Simulation summary

beta-silicon nitride (P63/m), C at an interstitial site (C_{i}), defect charge of -2
functional: DFT-PBEsol
on-site IFC of C (softest axis): 20.7 eV/Å²
middle eigenvalue of the on-site force-constant matrix of C: 33.6 eV/Å²
on-site force constant of C along the stiffest direction: 36.2 eV/Å²